According to r²SCAN, B2 PdCu (Pm-3m) has a Pd root mean square displacement (1D RMSD) at 0 K of 0.038 Å and a Cu root mean square displacement (1D RMSD) at 0 K of 0.043 Å.